SrKTlO<sub>2</sub> [C2/m] | HSE06+D3(BJ) (remark: doubtful: it includes the strain energy of another functional's geometry) | SrTl<sub>2</sub>O<sub>2</sub>–SrK<sub>2</sub>O<sub>2</sub> mixing energy (R-3m endmembers as reference) -160.8 meV atom⁻¹
Cu<sub>3</sub>In<sub>2</sub>ScO<sub>6</sub> [C2/m] | DFT-r2SCAN (remark: doubtful) | hole effective mass m<sub>h</sub>* harmonically averaged over directions 2.902 m₀
RuB2-type osmium diboride, (001) biaxial strain, ε = -1% | rMS-RPBEl | DOS near E<sub>F</sub> (about ±0.2 eV) 0.194 states/eV per atom | strain energy 4.158 meV atom⁻¹ | avg. in-plane stress (+ = tension) -7.285 GPa
Rb<sub>2</sub>AgAsF<sub>6</sub> [Fm-3m], constrained to the Rb<sub>2</sub>NaAsF<sub>6</sub> lattice | evGW0@r²SCAN | calculated VBM–CBM gap 4.50 eV